First-principles data

kesterite SnZnAg2Te4 was studied in r2SCAN+rVV10, where its V_zz(Zn) equals -0.034 ×10²¹ V/m², its asymmetry parameter of the electric field gradient at Zn equals 0.00, its absolute value of the nuclear quadrupole coupling constant of zinc equals 0.101 MHz, its highest ν_NQR(Zn) equals 0.030 MHz, its V_zz(Sn) equals -0.39 ×10²¹ V/m² and its asymmetry parameter of the electric field gradient at Sn equals 0.00.
Within r2SCAN+rVV10, Zr2SrSe4 (Cmcm, #63) is found to have a V_zz(Sr) of 4.69 ×10²¹ V/m², an asymmetry parameter of the electric field gradient at Sr of 0.51, an absolute value of the nuclear quadrupole coupling constant of strontium of 34.6 MHz, a highest ν_NQR(Sr) of 5.65 MHz, a V_zz(Zr) of -3.09 ×10²¹ V/m² and an asymmetry parameter of the electric field gradient at Zr of 0.65.
Within r2SCAN+rVV10, CuGd2RbSe4 (Cmcm, #63) is found to have a V_zz(Rb) of -1.36 ×10²¹ V/m², an asymmetry parameter of the electric field gradient at Rb of 0.67, an absolute value of the nuclear quadrupole coupling constant of rubidium of 4.40 MHz, a highest ν_NQR(Rb) of 2.36 MHz, a V_zz(Gd) of 1.74 ×10²¹ V/m² and an asymmetry parameter of the electric field gradient at Gd of 0.11.
GaInBa2Se5 (Cmc2_1, #36) was studied in r2SCAN+rVV10, where its V_zz(In) equals 3.53 ×10²¹ V/m², its asymmetry parameter of the electric field gradient at In equals 0.11, its absolute value of the nuclear quadrupole coupling constant of indium equals 65.9 MHz, its highest ν_NQR(In) equals 11.0 MHz, its V_zz(Ga) equals -3.36 ×10²¹ V/m² and its asymmetry parameter of the electric field gradient at Ga equals 0.72.
Within r2SCAN+rVV10, GaY6Te5 (C2/m, #12) is found to have a V_zz(Ga) of -0.34 ×10²¹ V/m², an asymmetry parameter of the electric field gradient at Ga of 0.60, an absolute value of the nuclear quadrupole coupling constant of gallium of 1.42 MHz and a highest ν_NQR(Ga) of 0.753 MHz.
Within r²SCAN, Al3Ag3Ca (P2_1/m, #11) is found to have a V_zz(Ca) of 0.96 ×10²¹ V/m², an asymmetry parameter of the electric field gradient at Ca of 0.89, an absolute value of the nuclear quadrupole coupling constant of calcium of 0.945 MHz and a highest ν_NQR(Ca) of 0.185 MHz.
Y2O2Se (P6_3/mmc, #194) was studied in r²SCAN, where its V_zz(Se) equals 6.29 ×10²¹ V/m² and its asymmetry parameter of the electric field gradient at Se equals 0.00.
Within r2SCAN+rVV10, C19H16FN3O (P-1) is found to have a V_zz(O) of -17.0 ×10²¹ V/m², an asymmetry parameter of the electric field gradient at O of 0.04, an absolute value of the nuclear quadrupole coupling constant of oxygen of 10.6 MHz, a highest ν_NQR(O) of 3.16 MHz, a V_zz(F) of 27.1 ×10²¹ V/m² and an asymmetry parameter of the electric field gradient at F of 0.26.
FeNi6Ag (P4/mmm) was studied in r²SCAN, where its V_zz(Fe) equals -0.48 ×10²¹ V/m², its asymmetry parameter of the electric field gradient at Fe equals 0.00, its V_zz(Ag) equals 0.16 ×10²¹ V/m² and its asymmetry parameter of the electric field gradient at Ag equals 0.00.
Within r²SCAN, AgAl(SeO4)2 (P-3) is found to have a V_zz(Se) of -8.22 ×10²¹ V/m² and an asymmetry parameter of the electric field gradient at Se of 0.00.
SnPd6Ti5 (Immm, #71) was studied in r²SCAN, where its V_zz(Sn) equals 9.70 ×10²¹ V/m² and its asymmetry parameter of the electric field gradient at Sn equals 0.21.
Cr4Mn3CeO12 (Im-3, #204) was studied in r2SCAN+U, where its V_zz(Ce) equals 0.00 ×10²¹ V/m², its V_zz(Mn) equals 9.67 ×10²¹ V/m², its asymmetry parameter of the electric field gradient at Mn equals 0.30, its absolute value of the nuclear quadrupole coupling constant of manganese equals 77.1 MHz, its highest ν_NQR(Mn) equals 22.8 MHz and its V_zz(Cr) equals -0.76 ×10²¹ V/m².
Within r2SCAN+rVV10, BiY4Sb2Se (P2/m, #10) is found to have a V_zz(Bi) of 4.09 ×10²¹ V/m², an asymmetry parameter of the electric field gradient at Bi of 0.30, an absolute value of the nuclear quadrupole coupling constant of bismuth of 41.7 MHz, a highest ν_NQR(Bi) of 6.91 MHz, a V_zz(Se) of 2.03 ×10²¹ V/m² and an asymmetry parameter of the electric field gradient at Se of 0.40.
Within r²SCAN, Ga7AuLa2 (P-4m2, #115) is found to have a V_zz(La) of -3.17 ×10²¹ V/m², an asymmetry parameter of the electric field gradient at La of 0.74, an absolute value of the nuclear quadrupole coupling constant of lanthanum of 15.8 MHz and a highest ν_NQR(La) of 3.19 MHz.
KAg2ReBr8 (P-1) was studied in r2SCAN+rVV10, where its V_zz(Re) equals -8.48 ×10²¹ V/m², its asymmetry parameter of the electric field gradient at Re equals 0.98, its absolute value of the nuclear quadrupole coupling constant of rhenium equals 398 MHz and its highest ν_NQR(Re) equals 105 MHz.
Within r²SCAN, BiNb6Ta (Pm-3, #200) is found to have a V_zz(Ta) of 0.00 ×10²¹ V/m², a V_zz(Nb) of -11.9 ×10²¹ V/m², an asymmetry parameter of the electric field gradient at Nb of 0.29, an absolute value of the nuclear quadrupole coupling constant of niobium of 92.0 MHz, a highest ν_NQR(Nb) of 15.2 MHz and a V_zz(Bi) of 0.00 ×10²¹ V/m².
Within r²SCAN, Y2La2Ge2N (I4/mmm, #139) is found to have a V_zz(La) of -4.66 ×10²¹ V/m², an asymmetry parameter of the electric field gradient at La of 0.00, an absolute value of the nuclear quadrupole coupling constant of lanthanum of 23.2 MHz, a highest ν_NQR(La) of 4.97 MHz, a V_zz(Y) of -19.6 ×10²¹ V/m² and an asymmetry parameter of the electric field gradient at Y of 0.13.
YIr2Ga2 (I4/mmm) was studied in r²SCAN, where its V_zz(Y) equals -8.61 ×10²¹ V/m², its asymmetry parameter of the electric field gradient at Y equals 0.00, its V_zz(Ga) equals 2.12 ×10²¹ V/m², its asymmetry parameter of the electric field gradient at Ga equals 0.00, its absolute value of the nuclear quadrupole coupling constant of gallium equals 8.76 MHz and its highest ν_NQR(Ga) equals 4.38 MHz.
RhPd3Si2 (Pmc21) was studied in r²SCAN, where its V_zz(Rh) equals -2.16 ×10²¹ V/m² and its asymmetry parameter of the electric field gradient at Rh equals 0.21.
InMnKCl4 (P2_1/m, #11) was studied in r2SCAN+U+rVV10, where its V_zz(K) equals -1.16 ×10²¹ V/m², its asymmetry parameter of the electric field gradient at K equals 0.56, its absolute value of the nuclear quadrupole coupling constant of potassium equals 1.69 MHz, its highest ν_NQR(K) equals 0.887 MHz, its V_zz(Mn) equals 1.62 ×10²¹ V/m² and its asymmetry parameter of the electric field gradient at Mn equals 0.82.
Al2Pd8Hf (Immm, #71) was studied in r²SCAN, where its V_zz(Hf) equals 3.85 ×10²¹ V/m², its asymmetry parameter of the electric field gradient at Hf equals 0.58, its absolute value of the nuclear quadrupole coupling constant of hafnium equals 314 MHz, its highest ν_NQR(Hf) equals 64.9 MHz, its V_zz(Al) equals 1.07 ×10²¹ V/m² and its asymmetry parameter of the electric field gradient at Al equals 0.70.
MgH2 (Pbca) was studied in r²SCAN, where its V_zz(Mg) equals 0.89 ×10²¹ V/m², its asymmetry parameter of the electric field gradient at Mg equals 0.24, its absolute value of the nuclear quadrupole coupling constant of magnesium equals 4.28 MHz and its highest ν_NQR(Mg) equals 1.27 MHz.
Al2NiCo (P4/mmm, #123) was studied in r²SCAN, where its V_zz(Co) equals -0.16 ×10²¹ V/m², its asymmetry parameter of the electric field gradient at Co equals 0.00, its absolute value of the nuclear quadrupole coupling constant of cobalt equals 1.67 MHz, its highest ν_NQR(Co) equals 0.357 MHz, its V_zz(Ni) equals 0.00 ×10²¹ V/m² and its V_zz(Al) equals 0.38 ×10²¹ V/m².
Mo2MgO7 (P2_1/c, #14) was studied in r²SCAN, where its V_zz(Mg) equals -0.175 ×10²¹ V/m², its asymmetry parameter of the electric field gradient at Mg equals 0.41, its absolute value of the nuclear quadrupole coupling constant of magnesium equals 0.842 MHz and its highest ν_NQR(Mg) equals 0.245 MHz.